compound	space group	case	functional	remark	result
WNi3(001) slab	#59	sites: 1	RPA, on RPBE's structures	-	H2O adsorption energy (RPA) -0.45 eV; NH3 adsorption energy (RPA) -0.94 eV; RPA adsorption energy difference (H2O minus NH3) 0.49 eV
WC-type hafnium monosulfide(10-11) slab	-	-	r2SCAN+rVV10	-	E_surf 2.03 J/m^2
Ta5As4	I4/m	(110) surface	DFT-r2SCAN	-	E_surf 1.04 J/m^2
Cu12As4S13	I-43m	-	DFT-r2SCAN	the magnetic order is undecided	largest atomic magnetic moment 0.14 Bohr magnetons; J_s 0.04 T; abs((N_↑ − N_↓)/(N_↑ + N_↓)) at E_F 54 %; energy of the lowest non-ferromagnetic order relative to the ferromagnetic state 4 meV per magnetic atom
Chevrel-phase YbMo6S8(11-20) slab	-	-	DFT-r2SCAN	-	WF 5.25 eV
HfTiO4	P21212	-	the study of doping limits (r2SCAN, against HSE06's band edges)	-	n-type doping limit below the conduction band minimum -0.28 eV; VBM-referenced Fermi energy at the hole-doping limit 1.83 eV; lesser of the p-type doping limit above E_V and the n-type doping limit below E_C -0.28 eV
ScInTe2	#166	-	r2SCAN+rVV10	-	elongation of the Wulff shape 1; particle flatness (Wulff model) 1.56; surface area fraction of the dominant form on the equilibrium crystal shape 41 %; mean specific surface energy of the Wulff polyhedron 0.394 J/m^2; formation energy of a 5-nanometer particle -0.890 eV/atom; degree of sphericity of the equilibrium crystal habit 0.89
ScGaO3	#12	-	PBE0	-	calculated energy band gap 6.06 eV
As5Se8(311) slab	#216	-	r2SCAN+rVV10	-	E_surf 0.21 J/m^2
Y3Rh3Ga8	Immm	(001) surface	DFT-r2SCAN	-	E_surf 1.23 J/m^2
MgTa2Pd9	#139	-	DFT-r2SCAN	-	magnetization M 0.00 Bohr magnetons per atom
fresnoite (Ba2TiSi2O8)	-	-	DFT-HSE06	-	n-type Fermi surface complexity factor N_v*K* from HSE06 2.3; minimum eigenvalue of the electron effective mass tensor at the HSE06 level 2.64 mₑ; smallest HSE06-calculated vertical energy difference between the electron band and the next band near the CB edge 0.07 eV; assured n-type complexity factor calculated with the HSE06 hybrid functional 1.6; assured m*_DOS,e (HSE06) 4.32 mₑ; smallest vertical energy difference, up to 5 eV, between the electron band and the next band near the conduction band edge in HSE06 0.07 eV